Computed values

1. chalcopyrite As$_2$MgSn, temperature: 300, doping: 20: r2SCAN's bands with HSE06's correction to the gap (with spin-orbit coupling) computed band gap with SOC (negative for band overlap) 1.08 eV